First-principles data

Sn-doped Σ7 (321)[-111] symmetric tilt grain boundary of fcc Ir, 1.21 solute atoms/nm²
functional: r²SCAN
remark: this method missed its lab check
segregation energy from its most stable site in bulk Ir (negative if bound) (most stable site): -0.79 eV

P diffusion along the coincidence interface of Ir(111) with N-terminated TiN(111), matched at 16:13 surface cells, rotated by 13.9°, TiN strained by 0.8% and 0.8%
functional: RPBE
remark: the same calculation in r2SCAN missed its lab check; an idealized interface
segregation energy from its most stable site in bulk Ir (negative if bound): -2.44 eV